First-principles data

(Mg, Ti)-codoped w-AlN with Mg on 16.7% and Ti on 16.7% of cation sites, (0001) film, +1% epitaxial strain, one Al₃₂Mg₈Ti₈N₄₈ SQS supercell; r2SCAN+rVV10; mean Born effective charge of Al (perpendicular to c) 2.65 e; mean Born effective charge of Al (along c) 2.80 e; mean Born effective charge of Mg (perpendicular to c) 1.86 e; mean Born effective charge of Mg (along c) 2.08 e; mean Born effective charge of Ti (perpendicular to c) 3.42 e; mean Born effective charge of Ti (along c) 3.77 e
columnar-ordered Y-substituted wurtzite AlN (Y on 8.33% of cation sites, filled columns parallel to the c axis), relaxed lattice, Al₄₄Y₄N₄₈ simulation cell; r2SCAN+rVV10; mean Born effective charge of Al (perpendicular to c) 2.56 e; mean Born effective charge of Al (along c) 2.65 e; mean Born effective charge of Y (perpendicular to c) 3.31 e; mean Born effective charge of Y (along c) 3.52 e; mean Born effective charge of N (perpendicular to c) -2.62 e; mean Born effective charge of N (along c) -2.72 e
wurtzite Al0.75Sc0.25N with La on 16.7% of the cation sites, (0001) film at +1% biaxial strain, one quasi-random Al28Sc12La8N48 cell; r2SCAN+rVV10; mean Born effective charge of Al (perpendicular to c) 2.67 e; mean Born effective charge of Al (along c) 2.75 e; mean Born effective charge of La (perpendicular to c) 3.87 e; mean Born effective charge of La (along c) 3.86 e; mean Born effective charge of Sc (perpendicular to c) 3.08 e; mean Born effective charge of Sc (along c) 3.36 e
aluminum-doped Hf₀.₅Zr₀.₅O₂ in the polar Pca2_1 phase, Al on 6.25% of cation sites with compensating V_O on 1.56% of O sites, (001) film, +1% epitaxial strain, one Hf₁₅Zr₁₅Al₂O₆₃ SQS supercell; r2SCAN+rVV10; mean Born effective charge of Al 3.35 e; mean Born effective charge of Hf 5.20 e; mean Born effective charge of Zr 5.28 e; mean Born effective charge of O -2.60 e
P21/c Hf₀.₅Zr₀.₅O₂ co-doped with 3.12% Al and 3.12% Y on the cation sublattice, charge-compensated by vacancies on 1.56% of O sites, fully relaxed, single Hf₁₅Zr₁₅AlYO₆₃ SQS; r2SCAN+rVV10; mean Born effective charge of Al 3.35 e; mean Born effective charge of Hf 5.14 e; mean Born effective charge of Zr 5.22 e; mean Born effective charge of Y 3.95 e; mean Born effective charge of O -2.58 e
monoclinic (P21/c) HfO2 with Al on 12.5% of the cation sites and compensating vacancies on 3.12% of the O sites, with the dopants filling adjacent cation planes in turn, normal to the polar phase's b axis, stress-free, Hf28Al4O62 cell; r2SCAN+rVV10; mean Born effective charge of Al 3.23 e; mean Born effective charge of Hf 5.02 e; mean Born effective charge of O -2.48 e
wurtzite Al0.75Sc0.25N with Y on 16.7% of the cation sites, (0001) film at -1% biaxial strain, one quasi-random Al28Sc12Y8N48 cell; r2SCAN+rVV10; mean Born effective charge of Al (perpendicular to c) 2.64 e; mean Born effective charge of Al (along c) 2.72 e; mean Born effective charge of Y (perpendicular to c) 3.24 e; mean Born effective charge of Y (along c) 3.36 e; mean Born effective charge of Sc (perpendicular to c) 3.02 e; mean Born effective charge of Sc (along c) 3.28 e
(Mg, Ta)-codoped w-AlN with Mg on 25% and Ta on 12.5% of cation sites, (0001) film, 0% epitaxial strain, one Al₃₀Mg₁₂Ta₆N₄₈ SQS supercell; r2SCAN+rVV10; mean Born effective charge of Al (perpendicular to c) 2.63 e; mean Born effective charge of Al (along c) 2.73 e; mean Born effective charge of Ta (perpendicular to c) 3.75 e; mean Born effective charge of Ta (along c) 4.47 e; mean Born effective charge of Mg (perpendicular to c) 1.82 e; mean Born effective charge of Mg (along c) 2.03 e